a 2-atom Mg cluster on bare monoclinic HfO2(-111), lowest form found, unreacted with the surface | r²SCAN+rVV10 (remark: this method missed its lab check) | energy per atom relative to the bulk metal 0.75 eV | binding energy per atom against free atoms (positive if bound) 1.06 eV
(111) face of bare silver, ordered monolayer of the thiol C7H8S (R-SH → RS* + ½ H2, R = benzyl), molecules packed at 3.47 per nm², 1 to a cell | rev-vdW-DF2 (remark: not checked against measurements; without the metal adatoms that real thiolates bind) | reaction energy per molecule (from the uncoated surface and the gas, negative if favourable) -1.01 eV | reaction energy per area (from the uncoated surface and the gas, negative if favourable) -3.5 eV/nm²
rhombohedral YOF (space group R-3m), P on Y's site | DD-RSH-CAM | distance from the P atom to its nearest neighbour, O (charge -2) 1.70 Å | displacement of the P atom from the lattice site (charge -2) 1.01 Å
hydroxylated bixbyite In2O3(111) surface with 3.4 bridging OH groups per nm², C atom (in C2H3O2; bonded to 3 H and C) of reacted acetic acid (split into C2H3O2 (on In) and H (on O)), surface coverage 0.56 nm⁻² | PBEsol ΔSCF on r²SCAN+rVV10 geometries (remark: not checked against measurements; other products may be lower) | core-level C 1s binding-energy shift (relative to C bonded to 3 H and C in gaseous AcOH) -1.60 eV
an O vacancy in a stack of monoclinic HfO2(001) between Ti3AlC(001) electrodes, 4.1 Å from the electrode's outer plane at interface 1, in the monoclinic HfO2, at a site bonded to 4 Hf, 7.5×10¹³ per cm² | LAK (remark: one site in one model) | number of Bader electrons that the electrode gains from the defect -0.08
EtCpH on Rh(100), EtCpH: 1-ethylcyclopentadiene | rev-vdW-DF2 (remark: this method missed its lab check on binding energies) | harmonic free energy of adsorption at 10 Pa (200 °C) -1.29 eV | harmonic free energy of adsorption at 10 Pa (300 °C) -1.00 eV | harmonic free energy of adsorption at 10 Pa (400 °C) -0.71 eV
amorphous Ga-Zn-O with Ga:Zn = 5:1, Ga atom (bonded to 5 O; 3.54 Å from the defect) at an O vacancy holding one H (charge +1; as H on metal; the missing O was bonded to 2 Ga and 1 Zn; nearest metals Ga at 1.6 Å, Zn at 2.3 Å, Ga at 2.8 Å, Ga at 2.8 Å and Ga at 3.2 Å) | r²SCAN (remark: such values missed their lab check; a learned potential made the glass) | quadrupole coupling C_Q of ⁷¹Ga -16.7 MHz | field-gradient asymmetry η 0.77
α-GaN, complex of a calcium-for-gallium substitution and lithium in an interstitial position, charge +1, spin 1/2, about Cs symmetry, nucleus: Ga with 4 N at 1.93 to 1.95 Å, 3.27 Å from the atom with the most spin | r²SCAN on HSE06 geometries (remark: the isotropic part lacks core polarization; in a test radical the isotropic part was over 25% off the all-electron value) | isotropic ⁶⁹Ga hyperfine coupling a -13.2 MHz | axial ⁶⁹Ga hyperfine coupling b (A∥ = a + 2b) 0.56 MHz
Au (space group Fm-3m, no. 225), N interstitial at the (1/2)⟨110⟩ dislocation of 60° character, Burgers vector b = 1/2⟨110⟩, ξ = ⟨110⟩, glide on (111), linear defect density of 1 per 8.7 Å | PBEsol | distance from N to its nearest atom (in the bulk) 2.04 Å | Löwdin charge of N (in the bulk) -1.02 e
amorphous Ga-Zn-O with Ga:Zn = 1:5, Zn atom (bonded to 4 O; 3.79 Å from the defect) at an O vacancy (charge 0; the missing O was bonded to 1 Ga and 2 Zn; nearest metals Ga at 1.5 Å, Zn at 1.5 Å, Zn at 1.8 Å, Ga at 3.1 Å and Zn at 3.2 Å) | r²SCAN (remark: such values missed their lab check; a learned potential made the glass) | quadrupole coupling C_Q of ⁶⁷Zn 22.6 MHz | field-gradient asymmetry η 0.51
2H-WSe2 (space group P6_3/mmc, no. 194), complex of an oxygen-for-selenium substitution and a selenium-site vacancy, 2H polytype, at the measured lattice, charge -1, Cs but nearly C3v symmetry, local vibrational mode: the highest of 3 | RPBE | harmonic wavenumber 545 cm-1
hydroxylated wurtzite ZnO(10-10) with 3.0 terminal OH, 3.0 bridging OH and 3.0 H2O per nm², O atom (in C4H10AlO; bonded to C and Al; accepting an H bond from O) of the adsorbed product of the step O-H* + AlMe2(OiPr) → O-AlMe(OiPr)* + CH4, surface coverage 0.75 nm⁻² | r²SCAN ΔSCF on r²SCAN+rVV10 geometries (remark: its lab check passed, but had no case like this; the product may have lower forms) | core-level O 1s binding energy (from the vacuum level of the adsorbate-free surface, calibrated to one measured line) 535.82 eV | core-level O 1s binding-energy shift (relative to the substrate's own line) 0.86 eV | initial-state part of the O 1s shift (relative to the substrate's own line) -0.50 eV | final-state (screening) part of the O 1s shift (relative to the substrate's own line) 1.36 eV
HfZrO4 (space group Pc), Al on Zr's site next to W on Hf's site, polar orthorhombic phase, Hf and Zr in alternate (001) planes, charge +2, spin 1/2, about C1 symmetry, nucleus: Zr with 7 O at 2.06 to 2.30 Å, 3.64 Å from the atom with the most spin | HSE06 (remark: the isotropic part is numerically unsure by about 3 MHz; the isotropic part lacks core polarization) | isotropic ⁹¹Zr hyperfine coupling a 3.91 MHz
AlN (space group P6_3mc, no. 186), (10-11) cleavage, wz, cut across an interplanar spacing of 0.39 Å, Al outermost on each side | PBEsol on rescaled r²SCAN geometries (remark: not checked against measurements; may depend on the slab's thickness) | relaxed work of separation (both faces together, in the 1×1 cell) 6.66 J/m² | rigid work of separation (both faces together, unrelaxed) 8.31 J/m²
OH-terminated α-cristobalite SiO2(101) with 4.9 single Si-OH groups per nm², band of the antisymmetric Si-Cl stretch of Cl bonded to Si (2 modes per cell) at the reacting site after the step O-SiMe3* + SiCl4 → O-SiCl3* + SiMe3Cl (earlier: SiMe3(NMe2) binds at O-H and loses NMe2 as HNMe2), cell area 1.6 nm² | PBEsol (remark: such values missed their lab check in r2SCAN+rVV10; the product may have lower forms) | harmonic wavenumber (intensity-weighted mean) 599 cm-1
antiferrodistortive SrTiO3, complex of a magnesium-for-titanium substitution and hydrogen in an interstitial position, charge 0, spin 1/2, about C1 symmetry, nucleus: Ti with 6 O at 1.85 to 2.08 Å, 2.02 Å from the atom with the most spin | r²SCAN on HSE06 geometries (remark: this charge is never the stable one; some of the distortion may be the host's own; in a test radical the isotropic part was over 25% off the all-electron value) | isotropic ⁴⁷Ti hyperfine coupling a 4.83 MHz | axial ⁴⁷Ti hyperfine coupling b (A∥ = a + 2b) -0.25 MHz
InP(110) + 20.4 F/nm² (adsorbed on the bare surface), 1.47 nm² surface cell | HSE06//r²SCAN+rVV10 (remark: a rebuilt layer, which a real surface needn't reach; r2SCAN+rVV10 missed its lab check on level shifts) | shift of the vacuum level from the unmodified surface (against the potential deep in the slab) 1.13 eV
bare W(110), band of the Mo-Cl stretch of Cl bonded to Mo (one mode per cell) at the reacting site before the step MoO2Cl* → MoO2* + Cl* (earlier: MoO2Cl2 dissociates at its bond to Cl), 1.1 nm² cell | rev-vdW-DF2 (remark: not checked against measurements; other bonds also changed, which the equation doesn't show) | infrared intensity (per cell, field normal to the surface) 30 km/mol
β-Si3N4(0001) with 6.0 NH2 and 6.0 NH per nm², N atom (in a molecule with no bond to the surface; bonded to 2 C and Zr; accepting an H bond from N; one of 3 alike) of intact adsorbed ZrCp(NMe2)3, coverage 0.67 per nm² | r²SCAN ΔSCF on r²SCAN+rVV10 geometries (remark: its lab check passed, but had no case like this) | core-level N 1s binding energy (from the vacuum level of the adsorbate-free surface, calibrated to one measured line) 402.24 eV | core-level N 1s binding-energy shift (relative to the substrate's own line) 1.82 eV | initial-state part of the N 1s shift (relative to the substrate's own line) 1.62 eV | final-state (screening) part of the N 1s shift (relative to the substrate's own line) 0.20 eV
Si-substituted α-Ga2O3 (R-3c) ([Si] = 2.6×10²¹ cm⁻³, 6.25% of Ga sites), without spin-orbit coupling, periodic arrangement of neutral dopant atoms, undoped bulk r2SCAN cell dimensions | r²SCAN (remark: the same calculation in HSE06 missed its lab check) | computed change in the band gap (undoped host with as many electrons in jellium) -0.038 eV | optical effective mass (undoped host with as many electrons in jellium) 0.536 m_e | unscreened plasma energy (undoped host with as many electrons in jellium) 2.58 eV
Ba/Ta co-substituted HfO2 (monoclinic, P21/c) with cation fractions of 6.25% and 12.5%, respectively, zero external stress, random alloy modelled by one Hf26Ta4Ba2O64 SQS | r²SCAN (remark: not checked against measurements) | shortest edge of the pseudocubic cell 5.147 Å | middle edge of the pseudocubic cell 5.196 Å | longest edge of the pseudocubic cell 5.421 Å
α-Al2O3 (space group R-3c, no. 167), complex of a chlorine-for-oxygen substitution and a zinc-for-aluminum substitution, charge +1, spin 1/2, about C1 symmetry, nucleus: O with 3 Al at 1.82 to 1.92 Å, 2.68 Å from the atom with the most spin | r²SCAN on HSE06 geometries | quadrupole coupling eQVzz/h of ¹⁷O 3.05 MHz | net spin on the atom (in its Voronoi cell) 0.033 electrons
Ti5Si3 (space group P6_3/mcm, no. 193), helium trapped by the titanium vacancy, lowest of the distinct Ti sites, He neighbours 8×Ti and 6×Si, vacancy formation energy included, references: He gas and elemental Ti for the removed atom | PBEsol on rescaled r²SCAN geometries (remark: not checked against measurements) | solution energy (without zero-point energy) 4.29 eV | solution energy (with zero-point energy from r2SCAN) 4.37 eV
otherwise clean Si(001)-(2×1) surface, reaction F* + H* → HF(g) (recombinative desorption) at facing atoms of two dimer rows (Ge-F and Ge-H), 2.36 nm² surface cell | transition-state theory on HSE06-D3(BJ)//r²SCAN+rVV10 (remark: r2SCAN+rVV10 missed its lab check on barriers; a state with two lone dangling bonds may have a lower, spin-polarized form) | log10 of the rate constant of crossing the barrier in s⁻¹ (400 °C) -0.3 | log10 of the rate constant of crossing the barrier in s⁻¹ (600 °C) 2.9 | log10 of the rate constant of crossing the barrier in s⁻¹ (800 °C) 4.9 | log10 of the rate constant of crossing the barrier in s⁻¹ (1000 °C) 6.3